DFT results

Sn₆Mn₆Dy in P6/mmm was studied in DFT-r2SCAN, where its energy of formation equals -0.19 eV/atom. IrAs2 in P-1 was studied in r2SCAN+D4, where its energy of formation equals -0.13 eV/atom. Within r2SCANh, Mo₂CaO₄ in I4̄m2 is found to have an energy of formation of -2.23 eV/atom. As measured, LaAsO4 (P21/c) has a formation enthalpy of -1556.9 kJ/mol (298 K). monazite-type LaAsO₄ in P2₁/c was studied in DFT-HSE06, where its energy of formation equals -2.49 eV/atom. ZnY₂S₄ in Pnma was studied in DFT-r2SCAN, where its energy of formation equals -1.98 eV/atom. Within DFT-r2SCAN, tetragonal spinel Rh₂CuO₄ is found to have an energy of formation of -0.85 eV/atom. Within DFT-r2SCAN, Sc2IrCd in P4/mmm is found to have an energy of formation of -0.74 eV/atom. Within DFT-HSE06, Sr₂GeO₄ in I4/mmm is found to have an energy of formation of -2.49 eV/atom. Within DFT-r2SCAN, NbMgN₂ in R3̄m is found to have an energy of formation of -1.22 eV/atom. Within r2SCANh, CuBSeS in Cc is found to have an energy of formation of -0.35 eV/atom. BeCdS₂ in Pna2₁ was studied in r2SCANh, where its energy of formation equals -1.01 eV/atom. Ca₃LiTe₄ in Pm3̄m was studied in r2SCAN+rVV10, where its energy of formation equals -1.54 eV/atom. La₃GeN in Pm3̄m was studied in r2SCAN+rVV10, where its energy of formation equals -1.07 eV/atom. Al₃Y₄Li in I4/mmm was studied in DFT-r2SCAN, where its energy of formation equals -0.37 eV/atom. Tb2RhAl3 in R-3m was studied in DFT-r2SCAN, where its energy of formation equals -0.77 eV/atom. Within HSEsol, ZnBeO2 in I-42d is found to have an energy of formation of -2.23 eV/atom.